Computed values

formula; symmetry; method; formation energy [eV/atom]
tetragonal LiGaS2; I-42d; r2SCAN; -1.20